α-gallium mononitride, germanium on the nitrogen site, net spin 1 μB at charge 0 and 0 μB at charge -1; r²SCAN + one-dimensional multiphonon theory with HSE06 coupling (remark: from an extrapolated curve; other routes probably dominate; such values missed their lab check badly, and real capture can be far faster); hole-capture cross section of the -1 charge state at 300 K, direct multiphonon process: 2e-17 cm²
α-quartz silicon(IV) oxide (P3$_{2}$21), iron on the silicon site, net spin 4 μB at charge 0 and 5 μB at charge -1, in a metastable form at charge -1; HISS + one-dimensional multiphonon theory with HSE06 coupling (remark: from an extrapolated curve; other routes probably dominate; depends on where the coupling is taken; such values missed their lab check badly, and real capture can be far faster); hole-capture cross section of the -1 charge state at 300 K, direct multiphonon process: 1.4e-21 cm²